Computed values

1. Zr located at the Σ5 (001) twist grain boundary of fcc Rh, one solute atom per 0.72 nm²: PBEsol (remark: the same calculation in r2SCAN missed its lab check) minimum segregation energy over all sites, relative to a substitutional site in bulk Rh (negative if bound) -0.62 eV